First-principles data

Al$_{2}$Au$_{3}$Ti$_{4}$ in C2/m, No. 12 by r2SCAN => magnetic moment per atom 0.00 Bohr magnetons per atom
MnHg$_{2}$Te$_{3}$ in P3m1, No. 156 by r²SCAN+rVV10 => magnetic moment per atom 0.00 Bohr magnetons per atom